| compound | space group | theory | net spin moment [μB per atom] |
|---|---|---|---|
| Bi4Si3O12 (bismuth orthosilicate) | I-43d, no. 220 | r2SCAN+rVV10 | 0.0 |
| CuTeCl5 | P4/n, no. 85 | r2SCAN+U+rVV10 | 0.0 |